| crystal | symmetry | case | theory | remark | result |
|---|---|---|---|---|---|
| PdSe | P4_2/m, tetragonal | Ca_Pd (site 2 of 3), 1 in 16 | MACE-MPA-0 (machine-learned potential) | - | substitution energy -2.17 eV |
| Zn4TiZr5 | P4/mmm, tetragonal | (110) facet, 6.9 Å film | HSE12 | - | work function 4.11 eV |
| AlB2-type TaB2 | - | Ce_Ta, 12.5% Ce | SOGGA | - | density of states within about 0.4 eV of the Fermi level 0.359 states/eV per atom |
| ScPtSn | P63mc | - | HSE06 | - | density of states within about 0.2 eV of the Fermi level 0.559 states/eV per atom |
| FeSrO2Cl | C2/m, monoclinic | v_O× (3-fold site), 30-atom cell | r2SCAN | not the ground state | mean outward shift of the defect site's first shell of neighbours 0.111 Å; largest shift of a host atom 0.155 Å |
| Ir3Ru | C2/m, monoclinic | v_Ir× (site 1 of 3), 32-atom cell, Ir-rich | r2SCAN | - | formation energy 2.31 eV |
| PdF5 | C2/c, monoclinic | v_F× (site 2 of 3), 36-atom cell | rev-vdW-DF2 | - | density of states within about 0.4 eV of the Fermi level 0.900 states/eV per atom |
| HgZn2Mg3Sr3Ba3N3 | Pmmm, orthorhombic | - | LDA | - | density of states within about 0.4 eV of the Fermi level 0.634 states/eV per atom |
| CdGa4O7 | C2/c | Si substituting for Ga (site 2 of 2), 1 in 8 | GAM | doubtful: it includes the strain energy of another functional's geometry | substitution energy -1.30 eV |
| fluorite-type Sn2Pt | Fm-3m, cubic | Cd_Pt, 1 in 8 | HSE06 | doubtful | density of states within about 0.4 eV of the Fermi level 0.357 states/eV per atom |
| Ni2TaHf3 | Fmm2, orthorhombic | (110) facet, 6.6 Å film | r2SCAN | - | surface energy 2.32 J/m² |
| RhIr2 | I4_1/amd, tetragonal | (001) facet, 17.2 Å film | optB88-vdW | - | density of states within about 0.2 eV of the Fermi level 1.079 states/eV per atom |
| PdPt3Co4 | P4/mmm, tetragonal | - | PBEsol | - | elastic constant C13 178.1 GPa; elastic constant C33 335.6 GPa; elastic constant C44 148.8 GPa; largest spin moment on one atom 1.886 μB; Poisson's ratio (Hill average) 0.285 |
| Fe6Co5Ni | P-3m1 | (10-10) surface, 3.4 Å film | HSE06 | doubtful: it includes the strain energy of another functional's geometry | surface energy 2.61 J/m² |
| Al2Ga3B3P8 | P222, orthorhombic | Ge_Ga (site 2 of 2), 1 in 6 | MACE-MPA-0+D3(BJ) (machine-learned potential) | - | substitution energy 0.55 eV |
| β-V2O5 | P2_1/m, monoclinic | Br_O (site 5 of 5), 1 in 20 | optB86b-vdW | doubtful: the moment doesn't fit the electron count, so bands are partly filled on this k-mesh | net spin moment of the cell 0.779 μB; largest spin moment on one atom 0.233 μB |